amorphous InGaZnO$_{4}$ cooled from the melt at 3 K/ps, O atom (bonded to 1 In, 1 Ga and 1 Zn; 2.51 Å from the defect) at an O vacancy holding one H (charge -1; as H on metal; the missing O was bonded to 1 In, 1 Ga and 1 Zn; nearest metals Ga at 1.6 Å, In at 1.9 Å, Zn at 1.9 Å, Ga at 3.2 Å and In at 3.5 Å); r2SCAN meta-GGA (remark: such values missed their lab check; a learned potential made the glass; metals trap two of the electrons, and in HSE06 such forms are almost never as stable as charge +1; includes a lasting rearrangement of the glass; the sign means little, as η is near 1); ¹⁷O C_Q -3.43 MHz; η (EFG) 0.95
amorphous In-Zn-O with In:Zn = 1:2, O atom (bonded to 1 In and 3 Zn; 2.74 Å from the defect) at an O vacancy holding one H (charge +1; as H on metal; the missing O was bonded to 2 In and 2 Zn; nearest metals Zn at 1.9 Å, In at 2.1 Å, In at 2.2 Å, Zn at 2.7 Å and Zn at 3.4 Å); r2SCAN meta-GGA (remark: such values missed their lab check; a learned potential made the glass; includes a lasting rearrangement of the glass; the sign means little, as η is near 1); ¹⁷O C_Q -1.85 MHz; η (EFG) 1
amorphous Ga-Zn-O with Ga:Zn = 5:1, O atom (bonded to 3 Ga and 1 Zn; 2.43 Å from the defect) at an O vacancy (charge +2; the missing O was bonded to 3 Ga; nearest metals Ga at 2.6 Å, Ga at 2.7 Å, Ga at 2.8 Å, Ga at 3.0 Å and Ga at 3.4 Å); r2SCAN meta-GGA (remark: such values missed their lab check; a learned potential made the glass; the sign means little, as η is near 1); ¹⁷O C_Q 4.72 MHz; η (EFG) 0.96
amorphous In-Zn-O with In:Zn = 5:1, O atom (bonded to 2 In and 1 Zn; 2.96 Å from the defect) at interstitial H (charge +1; as a hydroxyl; nearest metals In at 2.5 Å, In at 2.6 Å, In at 2.7 Å, In at 2.8 Å and Zn at 2.9 Å); HSE06 on r2SCAN geometries (remark: such values missed their lab check; a learned potential made the glass); ¹⁷O C_Q -4.16 MHz
amorphous In-Zn-O with In:Zn = 1:3, O atom (bonded to 2 In and 2 Zn; 3.16 Å from the defect) at an O vacancy holding one H (charge +1; as H on metal; the missing O was bonded to 1 In and 3 Zn; nearest metals Zn at 1.7 Å, Zn at 2.2 Å, In at 2.2 Å, Zn at 2.5 Å and Zn at 3.2 Å); LAK on r2SCAN geometries (remark: such values missed their lab check; a learned potential made the glass); ¹⁷O C_Q -1.35 MHz
amorphous In-Ga-O with In:Ga = 2:1, O atom (bonded to 2 In and 1 Ga; 3.73 Å from the defect) at interstitial H (charge -1; as a hydroxyl; nearest metals In at 2.6 Å, In at 2.8 Å, In at 2.8 Å, In at 2.8 Å and Ga at 2.8 Å); LAK on r2SCAN geometries (remark: such values missed their lab check; a learned potential made the glass; metals trap two of the electrons, and in HSE06 such forms are almost never as stable as charge +1; includes a lasting rearrangement of the glass); ¹⁷O C_Q 5.17 MHz
amorphous 10:1:1 indium-gallium-zinc oxide, O atom (neighbours In at 2.12 Å (which has 5 O), In at 2.13 Å (6 O), In at 2.22 Å (4 O), In at 2.52 Å (6 O); 3.56 Å from the defect) at an O vacancy holding one H (charge -1; as H on metal; the missing O was bonded to 3 In; nearest metals In at 1.8 Å, In at 2.2 Å, In at 2.2 Å, In at 2.9 Å and In at 3.6 Å); r2SCAN meta-GGA (remark: such values missed their lab check; a learned potential made the glass; it may ionize in a larger cell; metals trap two of the electrons, and in HSE06 such forms are almost never as stable as charge +1); ¹⁷O C_Q 1.86 MHz; η (EFG) 0.52
amorphous 3:2:1 indium-gallium-zinc oxide, O atom (bonded to 1 In, 1 Ga and 1 Zn at 1.84 to 2.13 Å), defect-free, quenched sample 4; r2SCAN with semicore states (remark: such values missed their lab check; a learned potential made the glass); ¹⁷O C_Q 4.30 MHz
amorphous Ga-Zn oxide (Ga:Zn = 2:1), O atom (bonded to 3 Ga; 2.54 Å from the defect) at interstitial H (charge +1; as a hydroxyl; nearest metals Zn at 2.3 Å, Ga at 2.4 Å, Zn at 2.8 Å, Ga at 3.0 Å and Ga at 3.1 Å); HSE06 on r2SCAN geometries (remark: such values missed their lab check; a learned potential made the glass); ¹⁷O C_Q 6.01 MHz
amorphous 4:1:1 indium-gallium-zinc oxide, O atom (bonded to 4 In; 2.74 Å from the defect) at interstitial H (charge -1; as H on metal; nearest metals Zn at 1.7 Å, In at 1.9 Å, In at 3.1 Å, Zn at 3.2 Å and In at 3.2 Å); r2SCAN meta-GGA (remark: such values missed their lab check; a learned potential made the glass; usually not the lowest form at this charge; the sign means little, as η is near 1); ¹⁷O C_Q -2.12 MHz; η (EFG) 0.91
amorphous 2:3:1 indium-gallium-zinc oxide, O atom (bonded to 1 In, 1 Ga and 1 Zn; 2.63 Å from the defect) at an O vacancy with one H 2.6 Å away (charge -1; as H on metal; the missing O was bonded to 3 In; the metals nearest to the vacant site are In at 1.5 Å, In at 2.0 Å, In at 2.3 Å, Ga at 3.1 Å and Zn at 3.2 Å); LAK on r2SCAN geometries (remark: such values missed their lab check; a learned potential made the glass; metals trap two of the electrons, and in HSE06 such forms are almost never as stable as charge +1); ¹⁷O C_Q 5.11 MHz
amorphous In-Ga-Zn oxide (In:Ga:Zn = 1:4:1), O atom (bonded to 3 Ga; 3.49 Å from the defect) at interstitial H (charge -1; as a hydroxyl; nearest metals Ga at 2.5 Å, Ga at 2.7 Å, In at 2.7 Å, In at 2.7 Å and Zn at 2.8 Å); r2SCAN meta-GGA (remark: such values missed their lab check; a learned potential made the glass; metals trap two of the electrons, and in HSE06 such forms are almost never as stable as charge +1; includes a lasting rearrangement of the glass); ¹⁷O C_Q 5.90 MHz; η (EFG) 0.39
amorphous In-Ga-Zn oxide (In:Ga:Zn = 5:1:3), O atom (bonded to 1 In, 1 Ga and 1 Zn; 1.79 Å from the defect) at interstitial H (charge +1; as a hydroxyl; nearest metals Ga at 2.5 Å, In at 2.6 Å, In at 2.6 Å, In at 2.9 Å and In at 3.1 Å); r2SCAN meta-GGA (remark: such values missed their lab check; a learned potential made the glass); ¹⁷O C_Q -4.06 MHz; η (EFG) 0.45
amorphous In-Ga-O with In:Ga = 1:2, O atom (bonded to 1 In and 2 Ga; 2.85 Å from the defect) at an O vacancy (charge +2; the missing O was bonded to 3 Ga; nearest metals Ga at 1.8 Å, Ga at 2.1 Å, Ga at 2.8 Å, In at 3.1 Å and Ga at 3.5 Å); r2SCAN meta-GGA (remark: such values missed their lab check; a learned potential made the glass); ¹⁷O C_Q 5.18 MHz; η (EFG) 0.72
amorphous In-Ga-O with In:Ga = 3:1, O atom (bonded to 2 In and 1 Ga at 1.82 to 2.08 Å), defect-free, quenched sample 7; r2SCAN with semicore states (remark: such values missed their lab check; a learned potential made the glass); ¹⁷O C_Q 5.63 MHz
amorphous 2:1:2 indium-gallium-zinc oxide, O atom (bonded to 1 In, 1 Ga and 2 Zn; 3.70 Å from the defect) at an O vacancy with one H 2.9 Å away (charge -1; as H on metal; the missing O was bonded to 2 Ga and 1 Zn; the metals nearest to the vacant site are In at 2.1 Å, In at 2.1 Å, Zn at 2.2 Å, Zn at 3.3 Å and Ga at 3.4 Å); HSE06 on r2SCAN geometries (remark: such values missed their lab check; a learned potential made the glass; it may ionize in a larger cell; metals trap two of the electrons, and in HSE06 such forms are almost never as stable as charge +1; includes a lasting rearrangement of the glass); ¹⁷O C_Q -2.26 MHz
amorphous 2:1:3 indium-gallium-zinc oxide, O atom (bonded to 2 In and 1 Ga; to 3 In and 1 Ga without the defect; 1.82 Å from the defect) at interstitial H (charge +1; as a hydroxyl; nearest metals Zn at 2.4 Å, Ga at 2.4 Å, In at 2.4 Å, Zn at 2.6 Å and In at 2.7 Å); r2SCAN meta-GGA (remark: such values missed their lab check; a learned potential made the glass; includes a lasting rearrangement of the glass); ¹⁷O C_Q 4.55 MHz; η (EFG) 0.28
amorphous 5:1:6 indium-gallium-zinc oxide, O atom (bonded to 1 In, 1 Ga and 2 Zn; 2.99 Å from the defect) at an O vacancy (charge +2; the missing O was bonded to 1 In, 1 Ga and 2 Zn; nearest metals Zn at 1.9 Å, Zn at 2.2 Å, Ga at 2.4 Å, In at 2.6 Å and Zn at 3.1 Å); LAK on r2SCAN geometries (remark: such values missed their lab check; a learned potential made the glass); ¹⁷O C_Q -1.81 MHz
amorphous In-Ga oxide (In:Ga = 1:5), O atom (bonded to 3 Ga at 1.86 to 1.89 Å), defect-free, quenched sample 4; r2SCAN with semicore states (remark: such values missed their lab check; a learned potential made the glass); ¹⁷O C_Q 5.57 MHz
amorphous In$_{2}$O$_{3}$, O atom (bonded to 4 In; 3.11 Å from the defect) at an O vacancy (charge +2; the missing O was bonded to 3 In; nearest metals In at 2.1 Å, In at 2.2 Å, In at 2.5 Å, In at 3.4 Å and In at 3.8 Å); r2SCAN meta-GGA (remark: such values missed their lab check; a learned potential made the glass); ¹⁷O C_Q 1.50 MHz; η (EFG) 0.72
amorphous Ga-Zn oxide (Ga:Zn = 1:1), O atom (bonded to 1 Ga and 3 Zn; to 2 Ga and 2 Zn without the defect; 4.00 Å from the defect) at an O vacancy with one H 3.9 Å away (charge -1; as H on metal; the missing O was bonded to 3 Ga; the metals nearest to the vacant site are Ga at 1.3 Å, Ga at 1.5 Å, Zn at 1.8 Å, Zn at 3.2 Å and Zn at 3.3 Å); LAK on r2SCAN geometries (remark: such values missed their lab check; a learned potential made the glass; metals trap two of the electrons; the sign means little, as η is near 1); ¹⁷O C_Q -2.50 MHz
amorphous Ga$_{2}$O$_{3}$, O atom (bonded to 3 Ga; 3.61 Å from the defect) at interstitial H (charge -1; as a hydroxyl; nearest metals Ga at 2.4 Å, Ga at 2.4 Å, Ga at 2.5 Å, Ga at 3.0 Å and Ga at 3.2 Å); LAK on r2SCAN geometries (remark: such values missed their lab check; a learned potential made the glass; metals trap two of the electrons); ¹⁷O C_Q 5.13 MHz
amorphous In-Ga-Zn oxide (In:Ga:Zn = 3:1:1), O atom (bonded to 2 In and 1 Ga; 2.95 Å from the defect) at an O vacancy holding two H (charge +2; as one H on metal and a hydroxyl; the missing O was bonded to 3 In and 1 Zn; nearest metals In at 2.1 Å, In at 2.2 Å, Zn at 2.7 Å, In at 2.7 Å and Zn at 2.9 Å); LAK on r2SCAN geometries (remark: such values missed their lab check; a learned potential made the glass; the sign means little, as η is near 1); ¹⁷O C_Q -3.49 MHz
amorphous In-Zn oxide (In:Zn = 2:1), O atom (bonded to 3 In and 1 Zn; 3.52 Å from the defect) at an O vacancy (charge +2; the missing O was bonded to 4 In; nearest metals In at 2.3 Å, In at 2.4 Å, In at 2.5 Å, In at 2.8 Å and Zn at 3.4 Å); r2SCAN meta-GGA (remark: such values missed their lab check; a learned potential made the glass; the sign means little, as η is near 1); ¹⁷O C_Q -1.78 MHz; η (EFG) 0.99